Calculated properties

## Rb2ZrClI2Br3 (Fmm2)
HSE results
remark: doubtful: the cell and its end members may not have kept one structure
energy of mixing from Rb2ZrClBr5 and Rb2ZrClI5 in the I4mm structure: 2.210 meV/atom